DFT-r2SCAN run on Si at the coincidence interface of Ir(111) with Ta-terminated WC-type TaN(0001), most stable site, one solute atom per 1.02 nm², matched at 16:13 surface cells, rotated by 13.9°, TaN strained by 2.7% and 2.7% (remark: an idealized interface, with no sites tried inside the TaN) finished: d_min(Si-Ir) at the Si solute = 2.44 Å, d_min(Si-Ta) at the Si solute = 2.63 Å, Bader charge of solute Si = 0.94 e, atomic volume of the Si solute (Voronoi) = 13.6 Å^3
r2SCAN+rVV10 run on Si impurity at the coincidence-matched Ir(111)/bilayer-graphene heterointerface, most stable site, one solute atom per 0.83 nm², matched at 13:16 surface cells, rotated by 13.9°, graphene strained by -0.5% and -0.5% (remark: an idealized interface, with no sites tried inside the graphene) finished: d_min(Si-Ir) at the Si solute = 2.59 Å, Bader charge of solute Si = 0.74 e, magnetic moment of the Si solute (Hirshfeld) = 0.00 μ_B, atomic volume of the Si solute (Voronoi) = 17.3 Å^3